DFT results

formula & symmetry & case & experiment & theory & result \\
\hline
SrLaGa & Cmcm & - & - & r²SCAN+rVV10 & theoretical density 4.50 g cm⁻³; cohesive energy 3.48 eV per atom; electronic density of states at the Fermi level N(EF) 1.028 per eV per atom \\
CsPt2 & P6/mmm & - & - & PBE & theoretical density 9.26 g cm⁻³; energy relative to competing phases 141 meV atom⁻¹; cohesive energy 3.81 eV per atom; electronic density of states at the Fermi level N(EF) 1.42 per eV per atom \\
ReOs3B4 & P-6m2 & - & - & r2SCAN & theoretical density 16.03 g cm⁻³; cohesive energy 7.37 eV per atom; electronic density of states at the Fermi level N(EF) 0.257 per eV per atom \\
CdSO4 & I-42m & - & CdSO4 (Pmn21): density = 4.691 g/cm³ (293 K) & r2SCAN & theoretical density 4.85 g cm⁻³; cohesive energy 4.08 eV per atom \\
KTaN2 & P4/nmm & - & - & r2SCAN & theoretical density 6.08 g cm⁻³; energy relative to competing phases 103 meV atom⁻¹; cohesive energy 5.61 eV per atom \\
K2PdCl4 & P4/mmm & - & density = 2.67 g/cm³ (flotation) & r²SCAN+rVV10 & theoretical density 2.76 g cm⁻³; energy relative to competing phases -47 meV atom⁻¹; cohesive energy 3.31 eV per atom \\
LaClF2 & Cmcm & - & - & r2SCAN & theoretical density 4.70 g cm⁻³; energy relative to competing phases 5 meV atom⁻¹ \\
ThGe(PO4)2 & P-1 & no spin & - & r2SCAN & theoretical density 5.21 g cm⁻³; cohesive energy 5.94 eV per atom \\
YMgI5 & P2/m & - & - & r²SCAN+rVV10 & theoretical density 4.49 g cm⁻³; energy relative to competing phases 98 meV atom⁻¹; cohesive energy 3.27 eV per atom \\
RbLi2Sb & Fm-3m & - & - & r²SCAN+rVV10 & theoretical density 3.67 g cm⁻³; cohesive energy 2.27 eV per atom \\
YAl2Ge2 & P-3m1 & - & - & PBE & theoretical density 4.54 g cm⁻³; energy relative to competing phases -19 meV atom⁻¹; cohesive energy 4.13 eV per atom; electronic density of states at the Fermi level N(EF) 0.30 per eV per atom \\
αII-VO(PO4) & - & - & - & r2SCAN & theoretical density 3.37 g cm⁻³; energy relative to competing phases -76 meV atom⁻¹; cohesive energy 5.61 eV per atom \\
ZnSnSb2 & I-42d & - & density = 5.752 g/cm³ (chalcopyrite, X-ray) & r²SCAN+rVV10 & theoretical density 5.72 g cm⁻³; energy relative to competing phases -41 meV atom⁻¹; cohesive energy 2.77 eV per atom \\
LuRe2BC & Cmcm & - & - & LDA & theoretical density 15.02 g cm⁻³; electronic density of states at the Fermi level N(EF) 0.32 per eV per atom \\
CaPd2Sb & Fm-3m & - & - & r2SCAN & theoretical density 8.13 g cm⁻³; cohesive energy 3.93 eV per atom; electronic density of states at the Fermi level N(EF) 0.44 per eV per atom \\
Na2ZnGeO4 & Pc & - & - & r2SCAN & theoretical density 3.89 g cm⁻³; energy relative to competing phases -20 meV atom⁻¹; cohesive energy 4.25 eV per atom \\
BaLu2Se4 & Pnma & - & density = 6.97 g/cm³ (CaFe2O4 type, X-ray) & r²SCAN+rVV10 & theoretical density 6.94 g cm⁻³; energy relative to competing phases -68 meV atom⁻¹; cohesive energy 5.42 eV per atom \\
CaLaSi & P63/mmc & - & - & r2SCAN & theoretical density 4.25 g cm⁻³; cohesive energy 4.05 eV per atom; electronic density of states at the Fermi level N(EF) 0.635 per eV per atom \\
LaNiIn & C2/m & - & - & r2SCAN & theoretical density 7.57 g cm⁻³; energy relative to competing phases -36 meV atom⁻¹; cohesive energy 4.20 eV per atom; electronic density of states at the Fermi level N(EF) 0.53 per eV per atom \\
NdNiIn & P-62m & - & - & r2SCAN & theoretical density 8.22 g cm⁻³; energy relative to competing phases 4 meV atom⁻¹; electronic density of states at the Fermi level N(EF) 0.95 per eV per atom \\
NiSi3P & P-3m1 & - & - & r2SCAN & theoretical density 3.41 g cm⁻³; energy relative to competing phases 82 meV atom⁻¹; cohesive energy 4.61 eV per atom; electronic density of states at the Fermi level N(EF) 0.22 per eV per atom \\
BaNb2O3(PO4)2 & R32 & - & - & r2SCAN & theoretical density 4.22 g cm⁻³; energy relative to competing phases -12 meV atom⁻¹; cohesive energy 6.17 eV per atom \\
cubic NaClO3 & - & - & density = 2.5 g/cm³ (given as specific gravity) & r2SCAN & theoretical density 2.53 g cm⁻³; energy relative to competing phases 121 meV atom⁻¹; cohesive energy 2.91 eV per atom \\
Li4TiS4 & I222 & - & - & r²SCAN+rVV10 & theoretical density 1.93 g cm⁻³; energy relative to competing phases 59 meV atom⁻¹; cohesive energy 4.12 eV per atom \\